Task: estimate the GGA-PBEsol result for the band of the antisymmetric C-H stretch of CH3 bonded to O (2 modes per cell) at the reacting site before the step OMe* → O* + CH3* (earlier: OMe is adsorbed alone) on bare molybdenum (110) substrate (cell covering 1.1 square nanometres) (remark: such values missed their lab check in r2SCAN+rVV10).
Answer: intensity-weighted band centre (harmonic) 3028 cm^-1

Task: estimate the rev-vdW-DF2 result for the band of the bend of OH bonded to two Hf (mixed with the antisymmetric Hf-O stretch of O bonded to two Hf; the 4th highest in wavenumber of 6 such; 5 modes per cell) at the reacting site before the step O-H* + O-HfCl3* → (O)2HfCl2* + HCl (earlier: HfCl4 binds at O-H and loses Cl as HCl) on amorphous HfO2 surface model (OH coverage = 6.7 nm⁻²) (cell covering 1.2 square nanometres) (remark: such values missed their lab check in r2SCAN+rVV10; one small patch, and a learned potential made the glass).
Answer: intensity-weighted band centre (harmonic) 787 cm^-1

Q: What does rev-vdW-DF2 give for the band of the skeletal bend at C bonded to three C and Ru (the higher in wavenumber of 2 such; 2 modes per cell) at the reacting site after the step Ru(EtCp)2 → C14H17Ru* + H* (Ru(EtCp)2 dissociates at a C-H bond of an ethyl's CH3) on bare iridium (111) substrate (cell covering 1.0 square nanometres) (remark: such values missed their lab check in r2SCAN+rVV10; the product may have lower forms)?
A: The intensity-weighted band centre (harmonic) is 656 cm^-1.

Task: estimate the GGA-PBEsol result for the band of the antisymmetric S-H stretch of hydrogen-bonded SH2 bonded to Zn (one mode per cell) at the reacting site after the step S-H* + MoO2Cl2 → S-MoO2Cl* + HCl on ZB ZnS(110) at a coverage of 1 H2S per top-layer Zn (2/3 as H2S*, 1/3 as SH* + H*) (cell covering 1.2 square nanometres) (remark: the product may have lower forms).
Answer: harmonic wavenumber 2093 cm^-1

Q: What does HSE06-D3(BJ) give for the band of the umbrella of CH3 bonded to Si (2 modes per cell) at the reacting site after the step SiMe3(NMe2) → SiMe3* + NMe2* on bare MgO(100) (1.4 nm² cell) (remark: such values missed their lab check in r2SCAN+rVV10; the product may have lower forms)?
A: The intensity-weighted band centre (harmonic) is 1275 cm^-1.

Task: estimate the GGA-PBEsol result for the band of the Hf-O stretch of OH bonded to Hf (mixed with the bend of OH bonded to Hf; the 2nd highest in wavenumber of 3 such; one mode per cell) at the reacting site before the step Hf-O-H* + TiCl4 → Hf-O-TiCl3* + HCl (earlier: HfCl4 binds at O-H and loses Cl as HCl, then H2O replaces the grafted group's Cl with OH, releasing HCl (three times)) on hydroxylated (101) face of α-cristobalite SiO2 with 4.9 OH nm⁻² present as single silanols (cell covering 1.6 square nanometres) (remark: such values missed their lab check in r2SCAN+rVV10; less sure, as it couples to atoms that were held).
Answer: harmonic wavenumber 618 cm^-1

Task: estimate the r²SCAN+rVV10 result for the band of the Ge-H stretch of GeH bonded to three Ge (one mode per cell) at the reacting site before the step S-H* + MoO2Cl2 → S-MoO2Cl* + HCl on Ge(100)-(2×1), with one SH and one H on each dimer, and every SH on the same side of the row (1.3 nm² cell).
Answer: harmonic wavenumber 2056 cm^-1, Morse-corrected vibrational frequency 1974 cm^-1 and harmonic freq. (deuterated, H → D) 1464 cm^-1

Task: estimate the GGA-PBEsol result for the band of the rock of CH3 bonded to N (mixed with the antisymmetric N-C stretch of CH3 bonded to N; the 4th highest in wavenumber of 4 such; one mode per cell) at the reacting site after the step SiMe3(NMe2) → SiMe3* + NMe2* on bare copper (100) substrate (cell covering 1.0 square nanometres) (remark: such values missed their lab check in r2SCAN+rVV10; the product may have lower forms).
Answer: harmonic wavenumber 999 cm^-1